DFT results

compound	symmetry	system	method	result
BaMgTe2	R-3m	-	GGA-PBEsol	static dielectric constant κ 16.8
TiAl<sub>2</sub>	Cmmm, orthorhombic	+6.75% shear, axes [100] and [001]	r²SCAN	average nearest-neighbour interatomic distance 2.705 Å; minimum first-shell coordination distance d<sub>min</sub> of Ti 2.707 Å; longest Ti–neighbour distance in the first coordination sphere 2.989 Å